VO$_{2}$ (vanadium dioxide) (Pca2$_{1}$) / HSE06 / formation energy -2.57 eV/atom; vs measured: VO2 (P21/c): formation enthalpy -716.1 kJ/mol, or -2.474 eV/atom (298 K)
Co4Rh4IrBe3 (P4/mmm) / r²SCAN / formation energy -0.30 eV/atom
SrAgNbO$_{4}$ (C2/c) / r²SCAN / formation energy -2.48 eV/atom
CsFeMoO5 (Cmcm) / r²SCAN / formation energy -1.94 eV/atom